{"formula": "adsorbed Ru monomer on Cu(100) stretched biaxially by 1.5%", "xc": "RPBE", "remark": "the same calculation in r2SCAN+rVV10 missed its lab check on metal adatoms", "ΔE_ads from the free atom (negative = exothermic) [eV]": -3.233}
{"formula": "SiO2/4H-SiC structure with polar interfaces", "case": "added C atom (bonded to 4 C at 1.66 to 1.67 Å; 6.4 Å into the 4H-SiC from the interface at the C face (000-1) of 4H-SiC) at C on Si's site (charge 0; 6.4 Å into the 4H-SiC from the interface at the C face (000-1) of 4H-SiC) in a stack", "xc": "PBEsol ΔSCF on HSE06 geometries", "remark": "atoms' shifts narrowly missed their lab check; one small model of the interface", "C 1s CLS vs. the mean BE inside defect-free 4H-SiC [eV]": 3.23, "initial-state term of the C 1s XPS chemical shift, measured from the mean peak position within the 4H-SiC of the defect-free model [eV]": 3.31, "screening term in ΔEB(C 1s), with the mean line inside the defect-free 4H-SiC taken as zero [eV]": -0.08}
{"formula": "clean TiN(100) surface", "case": "surface N atom (bonded to 5 Ti, and to Ga of the adsorbate; level with the adsorbate-free surface's top heavy atom) beside intact adsorbed GaMe3, 0.86 nm⁻² coverage", "xc": "r²SCAN+rVV10", "length of the shortest nitrogen–titanium bond [Å]": 2.17, "distance from N to its farthest bonded Ti neighbor [Å]": 2.18, "distance from surface N to the bonded Ga atom of the adsorbate [Å]": 2.07}
{"formula": "amorphous mixed oxide of indium, gallium and zinc in the atomic proportions 1:1:2", "case": "O atom (bonded to 2 Ga and 1 Zn; 3.11 Å from the defect) at an O vacancy (charge 0; the missing O was bonded to 2 Ga and 1 Zn; nearest metals Ga at 1.5 Å, Ga at 1.8 Å, Ga at 3.2 Å, Zn at 3.3 Å and Zn at 3.4 Å)", "xc": "r²SCAN", "remark": "such values missed their lab check; a learned potential made the glass; includes a lasting rearrangement of the glass", "¹⁷O NMR quadrupolar coupling parameter C_Q [MHz]": 4.47, "ηQ": 0.76}